{"compound": "Ba2AgAu4Sb3", "space_group": "C222, orthorhombic", "system": "point defect Pt_Au (site 3 of 3), 1/12 substitution", "method": "MS-PBEl", "density of states N(E) averaged over approximately E_F ± 0.4 eV [states/eV per atom]": 0.307}
{"compound": "Ta3TiV2C6", "space_group": "P3m1, trigonal", "system": "point defect Si_C (site 2 of 6), 1/24 substitution", "method": "r2SCAN+rVV10", "remark": "doubtful: the cells may differ in a second way, such as a distortion that only some of them made, so their differences needn't come from the stated change", "density of states N(E) averaged over approximately E_F ± 0.4 eV [states/eV per atom]": 0.372}
{"compound": "Mo2CuAl3", "space_group": "P6_3/mmc, hexagonal", "method": "OFR2", "density of states N(E) averaged over approximately E_F ± 0.4 eV [states/eV per atom]": 0.481}
{"compound": "V2Mo2Al3", "space_group": "R-3m", "method": "TM", "density of states N(E) averaged over approximately E_F ± 0.4 eV [states/eV per atom]": 0.623}
{"compound": "MoN", "space_group": "P31c", "system": "As substituting for Mo (site 1 of 2), 1 in 24", "method": "HSE06", "density of states N(E) averaged over approximately E_F ± 0.4 eV [states/eV per atom]": 0.290}
{"compound": "RhIn5", "space_group": "I4/mcm, tetragonal", "system": "point defect V_In^0 (9-fold site), 24-site supercell", "method": "r2SCAN", "density of states N(E) averaged over approximately E_F ± 0.4 eV [states/eV per atom]": 0.360}
{"compound": "Ca6NiAs2", "space_group": "P-62m", "system": "neutral Ni-on-As antisite, 27-atom cell", "method": "optB88-vdW", "density of states N(E) averaged over approximately E_F ± 0.4 eV [states/eV per atom]": 0.540}
{"compound": "MgTiIrRh", "space_group": "F-43m, cubic", "system": "point defect Ag_Rh, 1/8 substitution", "method": "r2SCAN", "density of states N(E) averaged over approximately E_F ± 0.4 eV [states/eV per atom]": 0.337}
{"compound": "Fe2CoNi5", "space_group": "Pbam", "system": "neutral Ni vacancy (site 2 of 3), 32-atom cell", "method": "SOGGA", "density of states N(E) averaged over approximately E_F ± 0.4 eV [states/eV per atom]": 0.859, "spin polarization near E_F [%]": -53.82, "total magnetization of the cell [μ_B]": 40.86, "highest spin moment of any atom [μ_B]": 2.873}
{"compound": "Mg8Ga", "space_group": "I4/mmm, tetragonal", "method": "r2SCAN", "density of states N(E) averaged over approximately E_F ± 0.4 eV [states/eV per atom]": 0.367}
{"compound": "Ba3ScPb2O9", "space_group": "P-3m1", "method": "HSE06", "density of states N(E) averaged over approximately E_F ± 0.4 eV [states/eV per atom]": 0.506}
{"compound": "Fe4Al3B2", "space_group": "P4/mmm", "system": "Si substituting for Al (next to 2 Al, 4 B and 8 Fe), 1 in 12", "method": "HSE06", "density of states N(E) averaged over approximately E_F ± 0.4 eV [states/eV per atom]": 0.145}